Task: estimate the optB88-vdW//rev-vdW-DF2 result for CH₃NH₂* → CH₃NH* + H* on Ru(0001) (remark: not checked against measurements).
Answer: reaction energy with each species adsorbed separately -0.12 eV

Task: estimate the HSE06-D3(BJ)//r2SCAN+rVV10 result for the reaction Al(CH3)3(g) + NH2* → NH(Al(CH3)2)* + CH4(g) (exchange with a surface group; the two bonds swap partners) at a surface In atom on H/InN(0001), with the reaction site excluded from the H coverage (H on three top atoms in four, a neighbouring In bears H, 1.30 nm² cell) (remark: not checked against measurements; other bonds change too; the surface rearranged as it relaxed).
Answer: net reaction energy including product desorption, from separated reactants to separated products -1.38 eV, pre-desorption reaction energy, from separated reactants to adsorbed products -1.51 eV and product desorption energy 0.13 eV

Task: estimate the r2SCAN+rVV10//rev-vdW-DF2 result for BH₃* → BH₂* + H* on Mo(111) (remark: not checked against measurements).
Answer: reaction energy with each species adsorbed separately -0.31 eV

Q: What does optB88-vdW//rev-vdW-DF2 give for the reaction CF2O* → CFO* + F* on Ir(211) (remark: not checked against measurements)?
A: The reaction energy with each species adsorbed separately is -1.12 eV.

Q: What does r2SCAN+rVV10//rev-vdW-DF2 give for the reaction CH2OH* → CH2* + OH* on Al-terminated θ-CuAl2(001) (remark: not checked against measurements)?
A: The reaction energy with each species adsorbed separately is -2.43 eV.

Q: What does rev-vdW-DF2 give for SiF₂CH₃(ads) → CH₃(ads) + SiF₂(ads) on C49-TiSi₂(021) (Si termination, a < c < b) (remark: not checked against measurements)?
A: The reaction energy with each species adsorbed separately is -0.18 eV.

Q: What does r2SCAN+rVV10 give for the reaction Si-C + NH3 → Si-NH2 + H-C of one molecule with one Si-C bond in hydrogenated amorphous silicon carbide (a-SiC:H, 42 at.% H, Si₄₀C₄₄H₆₀ cell) (at one 1.9 Å bond picked as typical, with the attacked Si bonded to 4 C, and the leaving C to 2 H and 2 Si at angles of 106°, 108° and 109° to the bond) (remark: this method missed its lab check on reaction energies; the glass is a bond-switching model)?
A: The energy of the product minus that of the free molecule plus the empty glass is 1.72 eV.

Q: What does optB88-vdW//rev-vdW-DF2 give for the dissociation step *CNC(CH₃)(O)NC → *CH₃C(O)NC + *CN on the (111) facet of Rh (remark: not checked against measurements)?
A: The reaction energy with each species adsorbed separately is -0.81 eV.